First-principles data

tetragonal MgCdPt2In2 (P-4m2), +2% (001) biaxial strain; r²SCAN+SOC; D(E) averaged from about 0.2 eV below to about 0.2 eV above EF 0.419 states/eV per atom
tetragonal Sr4Mn4SnGe3 (I4mm); r2SCAN (remark: not the ground state; doubtful); GH 31.64 GPa; Young's modulus (Voigt–Reuss–Hill average) 76.38 GPa; maximum phonon frequency at Γ (simulation cell) 205.9 cm⁻¹; ν (Hill average) 0.207; longitudinal sound speed in the polycrystalline material 4.187 km s⁻¹; transverse sound velocity vt of the polycrystalline aggregate 2.546 km s⁻¹
trigonal InGa5Sb5As (P3m1); PBEsol; elastic tensor component C44 25.63 GPa; ν (Hill average) 0.266; Vickers hardness (empirical model) 4.266 GPa; longitudinal sound speed in the polycrystalline material 3.990 km s⁻¹; transverse sound velocity vt of the polycrystalline aggregate 2.253 km s⁻¹; elastic Debye temperature θD 244.2 K
Mg2NiAu4 (I4/mmm); r2SCAN; basal-plane ρe-ph at 300 K 15.26 uOhm cm; c-axis electron-phonon resistivity at 300 K 21.93 uOhm cm; e-ph coupling constant 0.225; electronic MFP λe (T = 300 K) 14.59 nm
MgCd7SSe7 (P3m1), -0.5% biaxial strain in the (0001) plane; r²SCAN+SOC; energy relative to the unstrained structure 0.369 meV per atom; avg. in-plane stress (+ = tension) -0.423 GPa
rhombohedral GaAl3BP5 (R3m), +2% (0001) biaxial strain; PBEsol (remark: without LO-TO splitting); highest Γ-point phonon frequency 718 cm⁻¹
trigonal AlB2Sb3 (P3m1); r2SCAN; lowest optical-branch frequency at the BZ center (negative for an imaginary mode) 56.25 cm⁻¹
KBr2Cl (R-3m); r2SCAN; volume 45.9 Å³/atom
monoclinic Rb2Ag2ThS4 (C2/m); r²SCAN+D4; average electron effective mass 0.63 m₀
tetragonal Mn2AlPb (I4mm); HSE12s; D(E) averaged from about 0.2 eV below to about 0.2 eV above EF 0.352 states/eV per atom; mean Fermi velocity ⟨vF⟩ 3.967 10⁵ m/s
rhombohedral ordered Hg0.8Mg0.2S (R3m); TM (remark: doubtful: the gap is so narrow that the bands may be crossed or inverted); calculated band gap 0.06 eV
orthorhombic CdHg2Te2Se (Cmc21); r2SCAN; enthalpy of formation -0.35 eV/atom